DFT results

[DFT (PBEsol)] ZrSi3C2Ge2 (R3m), at p = 4 GPa: N(E) within ~0.2 eV of EF = 0.371 states/eV per atom
[DFT (LDA)] RuRhNiAl3 (P4mm): N(E) within ~0.2 eV of EF = 0.280 states/eV per atom